First-principles data

BeHgZn3Se5 (C2, monoclinic), ordering with Imm2 symmetry, 40% of pairs unlike by HSE06 => volume 22.9 Å³/atom
In4AlP4Sb (Imm2, orthorhombic), at 4 gigapascals by HSE06 => onset of strong absorption (10 per μm) 2.749 eV, reflectance at 589 nm 29.83 %, refractive index at 589 nm 3.396, extinction coefficient at 193 nm 2.807
TiNi6As (P4/mmm, tetragonal) by PBEsol => volume 11.2 Å³/atom
Ni3AlSi2 (P4/mmm, tetragonal), at 2.5 gigapascals by PBEsol => volume 11.0 Å³/atom
Sr2RhZnN (P4/mmm, tetragonal) by MS0 => density of states within about 0.2 eV of the Fermi level 0.397 states/eV per atom
Ba3SrPb2O6 (P-3m1, trigonal) by DD-RSH-CAM+SOC => calculated band gap 4.05 eV
TaGe2 (tantalum digermanide) (P6222, hexagonal) by HISS => bulk modulus 179 GPa
AlB2 (aluminum diboride) (P6/mmm, hexagonal), +2% uniaxial deformation along [1-100] by PET-OMat-S (machine-learned potential) => volume 8.7 Å³/atom
triclinic copper tungstate, +1% uniaxial deformation along [001] by r²SCAN => density of states within about 0.4 eV of the Fermi level 0.346 states/eV per atom, energy relative to the unstrained cell 0.199 meV/atom, uniaxial stress, positive in tension 0.892 GPa
Ca3Ga2O6 (R-3c, rhombohedral) by SevenNet-0+D3(BJ) (machine-learned potential) => shear modulus (Hill average) 15.94 GPa, Young's modulus (Hill average) 44.35 GPa, elastic constant C11 107.0 GPa, elastic constant C12 96.66 GPa, elastic constant C13 26.86 GPa, elastic constant C33 111.8 GPa
Pd5PbSb (P4/mmm, tetragonal) by PBEsol => formation energy -0.34 eV/atom
Ti2MoGe6 (C222, orthorhombic) by LDA => volume 14.9 Å³/atom
K3RbMgP2 (R3m, rhombohedral), with the lattice vectors of K3RbCdP2 by r²SCAN => mean distance to the nearest neighbour 2.942 Å, mean distance from the Mg site to its 2 nearest neighbours 2.376 Å
Hf2Mn2N (Cmmm), on the lattice of Hf2Ti2N by r²SCAN => longitudinal speed of sound in a polycrystal 4.174 km/s, transverse speed of sound in a polycrystal 2.674 km/s, elastic Debye temperature 343.0 K
Ag8Sn3 (C2/m) by SevenNet-0 (machine-learned potential) => formation energy -0.03 eV/atom
Mn4PdPtNi4 (P4/m, tetragonal) by PET-OMat-S (machine-learned potential) => elastic constant C44 101.3 GPa, Poisson's ratio (Hill average) 0.317, longitudinal speed of sound in a polycrystal 4.901 km/s, transverse speed of sound in a polycrystal 2.539 km/s, elastic Debye temperature 360.7 K
Cu3Fe2Co (Pm), at 2 GPa by EAM (force field) => volume 11.8 Å³/atom
ReNi5Al (P4/mmm, tetragonal), with the lattice vectors of MnNi5Al by PBEsol+DMFT => largest lasting moment of a d shell in the paramagnet 0.089 μB, largest instantaneous moment of a d shell 1.055 μB, mass enhancement of the quasiparticles 1.214
TiNiSi3 (Cmmm, orthorhombic) by BEEF-vdW => volume 14.3 Å³/atom
MnNiZn4Cd2 (P4/mmm, tetragonal) by PBEsol => lattice constant a 5.502 Å, lattice constant c 3.857 Å, density 8.534 g/cm³, mean distance to the nearest neighbour 2.714 Å
ordered GeSe0.25Te0.75 (Pmc21, orthorhombic) by TM (remark: doubtful: it includes the strain energy of another functional's geometry) => formation energy -0.09 eV/atom
In3S4 (Fd-3m, cubic) by HSE06 => formation energy -0.57 eV/atom
Zr3NbAl2C2 (P3m1), on the lattice of Zr3NbIn2C2 by r²SCAN => calculated band gap 0.00 eV
VZrS2Se2 (C2/m, monoclinic) by rev-vdW-DF2 => density of states within about 0.2 eV of the Fermi level 0.558 states/eV per atom, spin polarisation near the Fermi level 70.43 %, largest spin moment on one atom 1.032 μB
Sc4Au3Cu (P4/mmm, tetragonal) by MACE-MPA-0 (machine-learned potential) => bulk modulus 83 GPa
NbTaGe (I4/mmm, tetragonal) by HSE12s => volume 17.1 Å³/atom
Au2CuIn (P4/mmm) by r²SCAN => volume 17.1 Å³/atom
PuBr3 (plutonium tribromide), freestanding sheet by HSE06 => net magnetic moment 1.25 μB/atom
InSiTe3, sheet, -3% biaxial strain in its plane by TASK => mean electron effective mass 0.38 m_e
Ca3La6BC2Ga3 (C2/m, monoclinic) by MACE-MPA-0 (machine-learned potential) => lowest optical phonon at the zone centre (negative if imaginary) -31.15 cm⁻¹
Ni2AgSn (Ama2, orthorhombic), at 2 gigapascals by TM => density of states within about 0.2 eV of the Fermi level 0.626 states/eV per atom
YAlCl6 (C2, monoclinic) by HSE06+D3 => calculated band gap 5.99 eV